DFT results

Nb2AlC MAX phase (P63/mmc), Ga substituting for Al, 1 in 8 by PBE -> density of states within about 0.4 eV of the Fermi energy 0.372 states/eV per atom
beta-zirconium monosilicide (Cmcm, orthorhombic) by PBE -> density of states within about 0.4 eV of the Fermi energy 0.330 states/eV per atom
orthorhombic vanadium titanium oxide (VTiO4) (Cmmm, orthorhombic) by r2SCAN -> density of states within about 0.4 eV of the Fermi energy 0.376 states/eV per atom, spin polarization near EF 99.68 %, maximum local spin moment 1.039 Bohr magnetons
monoclinic Ni-Ag-In compound NiAg3In2 (Pm, monoclinic) by r2SCAN -> density of states within about 0.4 eV of the Fermi energy 0.383 states/eV per atom
cubic Laves phase SrRh2, neutral Sr-site vacancy (V(Sr)), 24-atom supercell by optB88-vdW -> density of states within about 0.4 eV of the Fermi energy 1.327 states/eV per atom
tetragonal Ni-Ag-Sn compound Ni3Ag3Sn2 (P-4m2, tetragonal) by PBE -> density of states within about 0.4 eV of the Fermi energy 0.542 states/eV per atom, polycrystalline shear modulus in the Voigt-Reuss-Hill approximation 24.56 GPa, aggregate Young's modulus Y (VRH) 68.83 GPa, elastic tensor component C11 164.8 GPa, elastic tensor component C12 72.31 GPa, elastic tensor component C13 112.8 GPa
CoNi3 (I4/mmm), neutral Ni-on-Co antisite, 32-atom cell by PBEsol -> density of states within about 0.4 eV of the Fermi energy 1.337 states/eV per atom, spin polarization near EF -65.73 %, total spin magnetic moment of the cell 27.37 Bohr magnetons, maximum local spin moment 1.732 Bohr magnetons
ZrTi3NbN5 (I4mm), S substituting for N (next to 1 Nb and 5 Ti), 20% S by revTPSS -> density of states within about 0.4 eV of the Fermi energy 0.407 states/eV per atom
orthorhombic HfC (hafnium carbide) (Immm, orthorhombic) by PBE -> density of states within about 0.4 eV of the Fermi energy 0.144 states/eV per atom
hexagonal titanium chromium phosphide (TiCrP) (P-62m, hexagonal), substitutional Mn impurity at the Cr site (Mn(Cr)), 1/9 substitution by r2SCAN -> density of states within about 0.4 eV of the Fermi energy 0.501 states/eV per atom
monoclinic GeSn3 (P2/m, monoclinic), neutral antisite Ge on the Sn sublattice (Ge(Sn)) (next to 2 Ge and 2 Sn), 32-atom supercell by PBE+D3(BJ) -> density of states within about 0.4 eV of the Fermi energy 0.124 states/eV per atom
hcp silver by PBE (remark: doubtful) -> density of states within about 0.4 eV of the Fermi energy 0.273 states/eV per atom
PdAu2Cu3Sn6 (R3) by r2SCAN -> density of states within about 0.4 eV of the Fermi energy 0.323 states/eV per atom
SnSi3Ge2C2 (Cm) by SCAN -> density of states within about 0.4 eV of the Fermi energy 0.132 states/eV per atom
tetragonal strontium gold silicide (SrAuSi3) (I4mm, tetragonal) by vdW-DF-C09 -> density of states within about 0.4 eV of the Fermi energy 0.269 states/eV per atom
Pt2Al3 (P-3m1), neutral O interstitial, under -0.8% of biaxial strain in the (0001) plane, 30-atom cell by r2SCAN -> density of states within about 0.4 eV of the Fermi energy 0.193 states/eV per atom
tetragonal Pt-Ga-Bi compound Pt6GaBi (P4/mmm, tetragonal), substitutional Hg impurity at the Ga site (Hg(Ga)), 1/4 substitution by revTPSS -> density of states within about 0.4 eV of the Fermi energy 0.510 states/eV per atom
trigonal NbWS2Se2 (P3m1, trigonal), neutral antisite Nb on the W sublattice (Nb(W)), 24-atom supercell by PBE+D3(BJ) (remark: doubtful) -> density of states within about 0.4 eV of the Fermi energy 0.514 states/eV per atom
VMoN2 (P63/mmc), neutral V vacancy, 32-atom cell by r2SCAN -> density of states within about 0.4 eV of the Fermi energy 0.336 states/eV per atom, spin polarization near EF 3.51 %, maximum local spin moment 0.639 Bohr magnetons
monoclinic tin silicide (SnSi3) (P21/m, monoclinic), substitutional Bi impurity at the Sn site (Bi(Sn)), 1/8 substitution by PBEsol -> density of states within about 0.4 eV of the Fermi energy 0.241 states/eV per atom
FeCoNi (P3m1), neutral Co-on-Fe antisite, 27-atom cell by r2SCAN -> density of states within about 0.4 eV of the Fermi energy 0.965 states/eV per atom, spin polarization near EF -72.91 %, total spin magnetic moment of the cell 47.57 Bohr magnetons, maximum local spin moment 2.918 Bohr magnetons
trigonal Nb2S3Te (P3m1, trigonal), neutral Nb-site vacancy (V(Nb)) (6-fold site), 24-atom supercell by PBE+D3(BJ) -> density of states within about 0.4 eV of the Fermi energy 0.730 states/eV per atom
orthorhombic Ti-Ta-Al compound TiTaAl4 (Amm2, orthorhombic), neutral Al-site vacancy (V(Al)) (site 2 of 4), 36-atom supercell by rSCAN -> density of states within about 0.4 eV of the Fermi energy 0.410 states/eV per atom
rhombohedral Hf2CN (R-3m, rhombohedral), substitutional Sn impurity at the Hf site (Sn(Hf)), 25% Sn substitution by r2SCAN -> density of states within about 0.4 eV of the Fermi energy 0.045 states/eV per atom
tetragonal barium strontium silver arsenide (Ba3SrAg8As8) (I4/mmm, tetragonal) by PBE -> density of states within about 0.4 eV of the Fermi energy 0.340 states/eV per atom, mixing energy relative to BaAg2As2 and SrAg2As2 in the I4/mmm structure 1.492 meV atom⁻¹
tetragonal Mo-Ir-Cu compound Mo6IrCu (P4/mmm, tetragonal), substitutional W impurity at the Mo site (W(Mo)) (next to 4 Ir and 8 Mo), 16.7% W substitution by r2SCAN -> density of states within about 0.4 eV of the Fermi energy 0.758 states/eV per atom
trigonal W-Mo-Al compound WMoAl10 (P312, trigonal), substitutional Zn impurity at the Al site (Zn(Al)) (site 3 of 5), 1/30 substitution by PBEsol -> density of states within about 0.4 eV of the Fermi energy 0.204 states/eV per atom
GeSi4C (Cm), B substituting for C, 1 in 6 by PBE -> density of states within about 0.4 eV of the Fermi energy 0.083 states/eV per atom
GaAlNP (Pmm2), Zn substituting for Ga, 1 in 8 by r2SCAN -> density of states within about 0.4 eV of the Fermi energy 0.114 states/eV per atom
cubic Mo-Ga-Al compound Mo6GaAl (Pm-3, cubic) by PBEsol -> density of states within about 0.4 eV of the Fermi energy 0.438 states/eV per atom
trigonal Ta4CN (P-3m1, trigonal), neutral N-site vacancy (V(N)), 24-atom supercell by optB88-vdW -> density of states within about 0.4 eV of the Fermi energy 0.521 states/eV per atom
MgAg5Cd4 (P4/mmm), Pd substituting for Ag (site 2 of 3), 20% Pd by PBEsol -> density of states within about 0.4 eV of the Fermi energy 0.286 states/eV per atom